First-principles data

Task: estimate the r2SCAN+SOC result for L10 AuCu(1 0 1) surface (11.1 Å film) (remark: doubtful: it includes the strain energy of another functional's geometry).
Answer: surface energy σ 1.16 J/m2

Task: estimate the optPBE-vdW result for the (11-20) surface of MgCd2Zn2Se5 (space group R3m) (8.3 Å film) (remark: doubtful: it includes the strain energy of another functional's geometry).
Answer: surface energy σ 0.41 J/m2

Q: What does PBEsol give for the (1 0 0) face of silver mercury aluminum selenide AgHg₂AlSe₄ (space group No. 121) (9.0 Å film)?
A: The surface energy σ is 0.33 J/m2.

Task: estimate the PBEsol result for intermetallic Zr₆MoAg(1 0 0) surface (space group No. 12) (9.3 Å film).
Answer: surface energy σ 1.69 J/m2

Q: What does r²SCAN give for the (1 0 1) face of strontium aluminum oxide Sr₃Al₂O₆ (space group No. 139) (11.0 Å film)?
A: The surface energy σ is 1.04 J/m2.

Q: What does HSE06 give for the (110) surface of Ni3AgAl4 (space group P4/mmm) (10.2 Å film) (remark: doubtful: it includes the strain energy of another functional's geometry)?
A: The surface energy σ is 1.51 J/m2.

Task: estimate the PBEsol result for intermetallic TaWMo₂(1 0 0) surface (space group No. 71) (11.1 Å film).
Answer: surface energy σ 3.92 J/m2

Task: estimate the r²SCAN result for the (110) surface of TiTa2Mo3 (space group P4/mmm) (4.5 Å film).
Answer: surface energy σ 2.69 J/m2

Q: What does r²SCAN give for intermetallic Ru₂PtNiAl₄(1 1 0) surface (space group No. 99) (10.6 Å film)?
A: The surface energy σ is 1.95 J/m2.

Task: estimate the N12 result for intermetallic PtAg(101̄1) surface (space group No. 164) (9.3 Å film) (remark: doubtful: it includes the strain energy of another functional's geometry).
Answer: surface energy σ 1.51 J/m2

Q: What does LDA give for the (100) surface of Zr2PdSi2 (space group Immm) (7.6 Å film) (remark: doubtful: it includes the strain energy of another functional's geometry)?
A: The surface energy σ is 2.50 J/m2.

Q: What does r²SCAN give for intermetallic Sc₂Zn(1 0 0) surface (space group No. 62) (9.2 Å film)?
A: The surface energy σ is 1.57 J/m2.

Q: What does mBEEF give for intermetallic Pd₃In(1 0 0) surface (space group No. 59) (6.9 Å film) (remark: doubtful: it includes the strain energy of another functional's geometry)?
A: The surface energy σ is 1.10 J/m2.

Q: What does BLYP give for L12 Al₃Ti(1 1 1) surface (space group No. 221) (9.1 Å film) (remark: doubtful: it includes the strain energy of another functional's geometry)?
A: The surface energy σ is 0.40 J/m2.

Task: estimate the PBEsol result for intermetallic Ti₃CuGa₃(1 0 0) surface (space group No. 12) (9.8 Å film).
Answer: surface energy σ 2.27 J/m2

Task: estimate the PET-OMat-S+D3(BJ) (machine-learned potential) result for the (0 1 0) face of lithium uranium telluride Li₂UTe₃ (space group No. 12) (6.4 Å film).
Answer: surface energy σ 1.05 J/m2

Task: estimate the r2SCAN+SOC result for Mg₂SSe₄Zn₃(112̄0) surface (space group No. 160) (8.0 Å film) (remark: doubtful: it includes the strain energy of another functional's geometry).
Answer: surface energy σ 0.44 J/m2

Task: estimate the PET-MAD-S 1.6 (machine-learned potential) result for the (101̄0) face of zirconium palladium antimonide ZrPd₂Sb (space group No. 194) (3.8 Å film) (remark: doubtful).
Answer: surface energy σ 1.69 J/m2

Q: What does PET-MAD-S 1.6 (machine-learned potential) give for the (100) surface of Pb2SnSSe2 (space group Imm2) (8.4 Å film)?
A: The surface energy σ is 0.23 J/m2.

Task: estimate the PET-OMAD-S (machine-learned potential) result for the (112̄0) face of indium aluminum arsenide In₃AlAs₄ (space group No. 156) (4.2 Å film).
Answer: surface energy σ 0.48 J/m2

Q: What does TM give for MgSe₄Te₂Zn₅(101̄0) surface (space group No. 157) (12.4 Å film) (remark: doubtful: it includes the strain energy of another functional's geometry)?
A: The surface energy σ is 0.34 J/m2.

Q: What does PBEsol+SOC give for the (1 0 0) face of strontium silver vanadium telluride SrAgVTe₃ (space group No. 11) (7.6 Å film) (remark: doubtful: it includes the strain energy of another functional's geometry)?
A: The surface energy σ is 0.49 J/m2.

Task: estimate the HSEsol result for intermetallic Ir₄Cu(1 0 1) surface (space group No. 87) (6.4 Å film) (remark: doubtful: it includes the strain energy of another functional's geometry).
Answer: surface energy σ 3.33 J/m2

Q: What does mBEEF give for the (0 0 1) face of zirconium niobium antimonide ZrNbSb (space group No. 139) (22.3 Å film) (remark: doubtful: it includes the strain energy of another functional's geometry)?
A: The surface energy σ is 0.97 J/m2.